DFT results

| Compound | Symmetry | Theory | Net magnetic moment [μB/atom] |
|---|---|---|---|
| rhombohedral Al₃Sn(BO₃)₄ | R32 | r2SCAN meta-GGA | 0.00 |
| Cs2NaUCl6 | Fm-3m | r2SCAN+U | 0.30 |
| Ba2MnNbO6 | I4/mmm | r2SCAN+U | 0.00 |
| La3MnGa5O14 | P321 | r2SCAN+U | 0.00 |
| orthorhombic BaCo(SeO₃)₂ | Pnma | r2SCAN+U | 0.00 |
| Gd4TiO4Se4 | C2/m | r2SCAN meta-GGA | 0.00 |
| rhombohedral CaNi₂TeO₆ | R3 | r2SCAN+U | 0.00 |
| rhombohedral NiRuF₆ | R3̄ | r2SCAN+U | 0.00 |